DFT results

- Mn2Rh [I4/mmm]: r2SCAN meta-GGA net spin moment 0.00 Bohr magnetons per atom
- CuAu-I GaAlAs2: HSE06 hybrid DFT computed band gap 1.84 eV
- TlSrPbTaO6 [R3, No. 146]: r2SCAN meta-GGA computed band gap 2.38 eV
- CuAuI2 [Cmme, No. 67]: HSE06 hybrid DFT computed band gap 2.14 eV
- BaNi2F7 [R-3m]: r²SCAN+U (remark: the magnetic order is undecided) maximum on-site magnetic moment 1.74 μB, μ0M 0.25 T, energy change from FM to the most stable non-FM ordering 0.0 meV per magnetic atom
- Ni2In-type SrH2: AFQMC on cohesion (with the RPA's size correction) auxiliary-field QMC cohesive energy E_coh 2.71 eV per atom, relative correlation contribution to the cohesive energy 26 % [lab value: SrH2 (Pnma): cohesive energy = 2.69 eV per atom]
- Ba2OTe [P4/nmm, No. 129]: HSE06 hybrid DFT net spin moment 0.00 Bohr magnetons per atom
- La2V2O3Te2 [I4/mmm, No. 139]: r2SCAN meta-GGA cell volume per atom 19.4 Å³ per atom
- CaAuAs [I4_1md, No. 109]: r2SCAN meta-GGA net spin moment 0.00 Bohr magnetons per atom
- SbNS2F6 [C2/m, No. 12]: r²SCAN+rVV10 cell volume per atom 16.0 Å³ per atom
- Lu2Pt2In [P4/mbm, No. 127]: r2SCAN meta-GGA ΔHf -1.18 eV per atom
- HgCd3 [R-3m, No. 166]: r2SCAN meta-GGA ΔHf 0.03 eV per atom [lab value: HgCd3 (phase not stated): formation enthalpy = -6.52 kJ/mol]
- La3CrN5 [I4/mcm]: r2SCAN meta-GGA density ρ 6.74 g/cm^3, formation energy ΔEcp relative to the most competing phases -11 meV per atom, atomization energy per atom 5.76 eV per atom
- Lu3Hf3TaO13 [R3, No. 146]: r²SCANh cell volume per atom 11.6 Å³ per atom
- Bi2CuO4 [P21/c]: r2SCAN meta-GGA density ρ 8.72 g/cm^3, atomization energy per atom 3.89 eV per atom [lab value: Bi2CuO4 (kusachiite, P4/ncc): density = 8.64 g/cm³ (X-ray density)]
- CoNiB2 [Pmc2_1, No. 26]: r2SCAN meta-GGA ΔHf -0.25 eV per atom
- Si3O6N2 [Fmm2, No. 42]: r2SCAN meta-GGA cell volume per atom 15.9 Å³ per atom
- MgCuAs [P4mm, No. 99]: r2SCAN meta-GGA ΔHf -0.34 eV per atom
- K2LiVP2 [Ibam]: r²SCAN+rVV10 ΔHf -0.69 eV per atom
- RbScO2 [R-3m]: G0W0 from r²SCAN, before the exciton one-shot GW bandgap before subtracting the exciton binding energy 5.77 eV
- USeS [Immm, No. 71]: r2SCAN meta-GGA cell volume per atom 23.8 Å³ per atom
- Cs2PtAs2 [Cmcm]: DFT (PBE) density ρ 5.92 g/cm^3, formation energy ΔEcp relative to the most competing phases 193 meV per atom, atomization energy per atom 2.91 eV per atom, DOS at EF 0.93 per eV per atom
- Cu2MgSnS4 [P-42m, No. 111]: HSE06 hybrid DFT ΔHf -0.73 eV per atom
- rutile PdF2 [P42/mnm]: HSE06 hybrid DFT maximum on-site magnetic moment 1.44 μB, μ0M 0.00 T, energy change from FM to the most stable non-FM ordering -75 meV per magnetic atom